Computed values

At the r2SCAN level, the (001) surface of SrCu2Sn2 [C2/m] (ending in Sn over Cu) shows an out-of-plane displacement of outer tin atoms (positive away from the slab centre) of -0.21 Å.

According to HSE06, the (10-10) surface of CaGa2As2 [P63/mmc] (ending in Ga (out of GaAs) over As (out of GaAs) and Ca, from the bulk band edges) has an E_vac − E_VBM of 2.91 eV.